First-principles data

| Crystal | Symmetry | Method | Calculated smallest valence-to-conduction band separation at the same k-point [eV] | Calculated E_gap with SO coupling [eV] | Density [g/cm^3] | ΔE vs. competing phases [meV atom⁻¹] |
|---|---|---|---|---|---|---|
| Rb2AgSbTe4 | #121 | HSE06 | 1.07 | 0.91 | 5.03 | 43 |